{"compound": "SiH2Br2 on clean Cu(111)", "system": "molecularly adsorbed at 1.14 per nm²", "method": "r2SCAN+rVV10", "remark": "at best metastable, as a reacted form is lower in r2SCAN+rVV10", "minimum Br-Cu distance between adsorbate Br and surface Cu [angstrom]": 2.79, "minimum Si-Cu distance between adsorbate Si and surface Cu [angstrom]": 2.29, "minimum H-Cu distance between adsorbate H and surface Cu [angstrom]": 1.63, "largest adsorption-induced change in Si-H bond length [angstrom]": 0.205, "largest adsorption-induced change in Br-Si bond length [angstrom]": 0.083}